Task: estimate the r²SCAN result for Y3MnGa3Ge2 [P-62m] (remark: metallic, and in good metals electrons carry most of the heat).
Answer: bulk over shear modulus 1.54, longitudinal sound speed 4.96 km/s, transverse sound speed 2.92 km/s, mean sound speed 3.24 km/s, Debye temperature 356 K and minimum lattice thermal conductivity 0.82 W/(m K)

Q: What does r²SCAN give for Fe3In2S2 [R-3m]?
A: The electrons per atom (filled shells, S 3p) is 4.5 and the band centre from the Fermi level (filled shells, S 3p) is -4.56 eV.

Task: estimate the r2SCAN+rVV10 result for Ba2Pd2SbAs [P-6m2].
Answer: width of hyperbolic range 0.45 eV and mean interband ε2 from 800 to 2500 nm 11

Task: estimate the r²SCAN result for YRu2Al2B [P4/mmm].
Answer: unscreened plasma energy of free electrons 3.91 eV, least unscreened plasma energy over polarisations 3.74 eV, lowest plasmon 7.16 eV, sunlight absorbed by an opaque piece 51 %, daylight through a 10 nm film 41 % and width of hyperbolic range 0.00 eV

Q: What does r²SCAN give for Sr6CuAu2 [Pnnm]?
A: The energy of formation is -0.37 eV per atom.

Q: What does r2SCAN+rVV10 shifted to the HSE06 gap give for Tl3PmAc2S6 [C2/m] (remark: 4f levels left out)?
A: The onset of direct absorption at 1 per μm is 3.21 eV, the calculated onset above band gap is 0.58 eV, the onset of direct absorption at 10 per μm is 3.89 eV, the direct absorption at 589 nm is 0.00 per μm and the efficiency of an ideal solar cell 0.5 μm thick by direct absorption is 3.2 %.

Task: estimate the r2SCAN+rVV10 result for In5SnBi2 [Pbam].
Answer: states at Fermi level with spin-orbit coupling 0.47 per eV per atom

Q: What does r²SCAN give for Ta3MnFe2 [Cmmm]?
A: The states at the Fermi level is 0.57 per eV per atom.

Task: estimate the r²SCAN result for Ga2Al2Sn [P4/mbm].
Answer: plasma frequency 9.02 eV, rms Fermi velocity 12.5 ×10⁵ m/s, resistivity times mean free path 8.07 ×10⁻¹⁶ Ω m², lowest plasma frequency 8.19 eV, highest plasma frequency 10.48 eV and resistivity times mean free path along best axis 6.38 ×10⁻¹⁶ Ω m²

Task: estimate the r²SCAN result for CaYGa4 [P6/mmm].
Answer: resistivity times mean free path along worst axis 62.2 ×10⁻¹⁶ Ω m²

Q: What does r2SCAN+rVV10 give for Ca6Sn2NCl [Fm-3m]?
A: The volume is 25.7 Å³ per atom.

Q: What does r²SCAN give for Y4PtGa3 [Imm2]?
A: The nearest neighbours (Ga–Ga) is 2.56 Å, the nearest neighbours (Pt–Ga) is 2.78 Å, the nearest neighbours (Y–Ga) is 2.99 Å and the nearest neighbours (Y–Pt) is 2.99 Å.